Computed values

[HSE] NaKTa2S4 (P-3m1) (remark: doubtful: it includes the strain energy of another functional's geometry): formation energy from the elements = -1.3 eV per atom
[MACE-MPA-0 (machine-learned potential)] Ba2Bi2O2Se3 (C2/m): formation energy from the elements = -1.6 eV per atom
[LDA] AuCuSb (F-43m): formation energy from the elements = 0.2 eV per atom
[PET-OMat-S (machine-learned potential)] MgPb2SnTe4 (C2/m): formation energy from the elements = -0.5 eV per atom
[HSE] Sc6AlSnC2 (Fm-3m) (remark: doubtful: it includes the strain energy of another functional's geometry): formation energy from the elements = -0.8 eV per atom
[MACE-MPA-0 (machine-learned potential)] Zr2PdPt3Al2 (P3m1): formation energy from the elements = -1.1 eV per atom
[r2SCAN+rVV10] MoPt2S6 (C2/m): formation energy from the elements = -0.5 eV per atom
[RPA@r2SCAN] TiNi2Pb (Fm-3m): formation energy from the elements = -0.2 eV per atom
[SOGGA11] Ti6Ni4InGa (I4/mmm): formation energy from the elements = -0.3 eV per atom
[GGA-PBEsol] CaIn2Se4 (I422): formation energy from the elements = -0.9 eV per atom
[optB86b-vdW] BeAg2SnTeSe3 (P1) (remark: doubtful: it includes the strain energy of another functional's geometry): formation energy from the elements = -0.3 eV per atom
[r²SCAN] CdAg2SnTe4 (I-42m): formation energy from the elements = -0.3 eV per atom